Calculated properties

According to rev-vdW-DF2, Ni(tmeda)(C2H4)Cl adsorbed on Ni(111) (tmeda: tetramethylethylenediamine) (remark: some starts fell apart, so it may be short-lived) has a sum of net atomic Bader charges over the adsorbate of -0.42 e.

At the binary-encounter-Bethe (BEB) theory on G0W0 levels//ωB97X-D3(BJ) level, gaseous AsOCl (name: chlorooxoarsenic) (remark: not checked against measurements) shows a total cross section for ionization by electron impact at 100 eV of 8.13 Å², a total cross section for ionization by electron impact at 200 eV of 6.43 Å², a total cross section for ionization by electron impact at 500 eV of 3.76 Å² and a total cross section for ionization by electron impact at 1000 eV of 2.27 Å².

At the r2SCAN+rVV10 with HSE06 band edges level, Pt in an interstitial position in zinc telluride (optimal growth conditions for doping, Pt at -0.55 eV on a chemical-potential scale where the pure element is 0) (remark: a lower state may be missing; the defect may not keep this charge in a larger cell; not checked against measurements) shows a formation energy in the +3 charge state with the Fermi level at the valence band maximum of 2.68 eV and a formation energy in the +2 charge state with the Fermi level at the valence band maximum of 2.21 eV.

According to r2SCAN+rVV10 with HSE06 band edges, interstitial C in 3R-MoS2 (R3m) (remark: a lower state may be missing; such peaks were too low in GaN) has an emission maximum assuming radiative electron capture by a center of charge 0 of 0.78 eV.